Calculated properties

compound; system; functional; remark; result
SiO2 (amorphous, dried, strained and exposed Si, free OH: 1.4/nm²); Mo atom (bonded to 12 C, and to Si of the surface) of intact adsorbed Mo(C6H6)2, coverage 0.69 per nm²; HSE06 ΔSCF on r²SCAN+rVV10 geometries; "not checked against measurements; one small patch, and a learned potential made the glass; the surface is metastable, as it has a lower form; less sure for a transition metal in a compound"; Mo 3d5/2 chemical shift referenced to the molybdenum atom bonded to 12 C in the free Mo(C6H6)2 molecule 1.85 eV
monoclinic HfO2(001) hydroxylated to 7.6 bridged OH groups/nm²; Mo atom (bonded to 6 F, and to O of the surface) of intact adsorbed MoF6, coverage 0.95 per nm²; r²SCAN ΔSCF on r²SCAN+rVV10 geometries; "not checked against measurements; at best metastable, as a reacted form is lower; less sure, as electrons probably drifted into a level that the hole pulls down; less sure for a transition metal in a compound"; "Mo 3d5/2 chemical shift referenced to the molybdenum atom bonded to 6 F in the free MoF6 molecule -3.80 eV; screening term in ΔEB(Mo 3d5/2) relative to Mo bound to 6 F in MoF6(g) -2.32 eV"